{"formula": "Al2MgO4 spinel", "sg": "Fd-3m", "case": "Cd substitutional on Al", "xc": "DFT-r2SCAN", "Bader charge of the Cd atom in charge state -1 [e]": 1.25}